First-principles data

Sr-Mg-Co-Ga compound SrMgCoGa2 (P4/mmm, tetragonal), spins alternating (110) planes
functional: r²SCAN
remark: doubtful: it includes the strain energy of another functional's geometry
energy difference ΔE relative to the calculation started from ferromagnetic (FM) order: 106.6 meV per Co atom

hexagonal tricobalt nitride, spins alternating (0001) planes
functional: LAK
remark: doubtful: it includes the strain energy of another functional's geometry
energy difference ΔE relative to the calculation started from ferromagnetic (FM) order: 8.19 meV per Co atom

Co-Pd compound Co3Pd (P63/mmc, hexagonal), spins alternating (0001) planes
functional: PBEsol+SOC
remark: doubtful: it includes the strain energy of another functional's geometry
energy difference ΔE relative to the calculation started from ferromagnetic (FM) order: 297.9 meV per Co atom

CoPtBr6 (cobalt platinum bromide) (C2/m, monoclinic), no spin
functional: DFT-LDA
remark: doubtful: it includes the strain energy of another functional's geometry
energy difference ΔE relative to the calculation started from ferromagnetic (FM) order: -383.2 meV per Co atom